Simulation summary

## unfunctionalized (10-10) face of ZnO in the wurtzite structure, C atom (bonded to 3 H and C) of intact adsorbed EtSH, θ = 0.75 nm⁻²
r2SCAN on r2SCAN+rVV10 geometries results
remark: at best metastable, as a reacted form is lower
ground-state partial charge on C from Bader analysis: -0.04 e
net Bader charge of the core-ionized carbon atom, core-hole charge included: -1.13 e
ΔN_Bader of the adsorbate (core-hole state minus ground state, overestimates charge transfer): 0.13

## Si(100)-(2×1) with every dimer capped by one OH and one H, the OH groups aligned on one side of the row, C atom (in a molecule with no bond to the surface; bonded to 3 H and C; one of 2 alike) of intact adsorbed acetone, θ = 0.85 nm⁻²
r2SCAN on r2SCAN+rVV10 geometries results
remark: the surface is metastable, as it has a lower form; at best metastable, as a reacted form is lower
ground-state partial charge on C from Bader analysis: -0.03 e
net Bader charge of the core-ionized carbon atom, core-hole charge included: -1.15 e
ΔN_Bader of the adsorbate (core-hole state minus ground state, overestimates charge transfer): 0.08